According to r2SCAN meta-GGA, C_O + H near the interface of amorphous SiO2 on amorphous InGaZnO4 (at a depth of 1.7 Å in amorphous InGaZnO4 from interface 1) (remark: one site in one model; one charge is only metastable; the passivant doesn't stay bonded at the defect; a nearby site is lower; a lower state of another sort isn't counted; includes a wider rearrangement of the stack; an unsure charge correction; its depth differs with its charge; the same calculation in HSE06 missed its lab check) has a +7/+5 CTL referenced to the VBM of amorphous InGaZnO4 of 1.59 eV and a +7/-1 CTL referenced to the VBM of amorphous InGaZnO4 of 1.72 eV.

According to HSE06 hybrid DFT, N_O defect near the interface between amorphous Al2O3 and the amorphous InGaZnO4 beneath it (interface 2, depth 6.6 Å into a-InGaZnO4, CN(Ga) = 2, CN(In) = 1, CN(Zn) = 1) (remark: one site in one model; a metastable level; the glass itself may hold the carrier; includes a wider rearrangement of the stack; not converged with the cell's size; an unsure charge correction; its depth differs with its charge; this method missed its lab check) has a +3/+2 CTL referenced to the VBM of amorphous InGaZnO4 of 2.27 eV, a conduction band minimum of amorphous InGaZnO4 minus the (+3/+2) charge transition level of 0.35 eV, a +3/+2 CTL referenced to the VBM of amorphous Al2O3 of 2.21 eV, a conduction band minimum of amorphous Al2O3 minus the (+3/+2) charge transition level of 3.23 eV, a +2/+1 CTL referenced to the VBM of amorphous InGaZnO4 of 1.93 eV and a conduction band minimum of amorphous InGaZnO4 minus the (+2/+1) charge transition level of 0.70 eV.

According to TASK, oxygen interstitial near the heterointerface of an amorphous HfO2 film on amorphous InGaZnO4 (z = 5.5 Å into a-HfO2 (z = 0 at interface 2), bonding neighbors: q = +2, 2 Hf + 1 O, and q = -2, 3 Hf) (remark: one site in one model; the defect moves or rebonds away from this site; not converged with the cell's size; the same calculation in HSE06 missed its lab check) has a 0/-2 CTL referenced to the VBM of amorphous InGaZnO4 of 1.20 eV.